Simulation summary

We ran DFT-PBEsol on the band of the Si-O stretch of OH bonded to Si (mixed with the motion of the slab's own bonds; the lower in wavenumber of 2 such; one mode per cell) at the reacting site before the step O-HfCl3* + MeNH2 → O-HfCl2(NHMe)* + HCl (earlier: HfCl4 binds at O-H and loses Cl as HCl) on α-cristobalite SiO₂(101) surface with 4.9 single silanol groups per nm² (1.6 nm² surface cell) (remark: not checked against measurements) and found that its integrated IR absorption intensity per cell, polarised along the surface normal is 80 km/mol.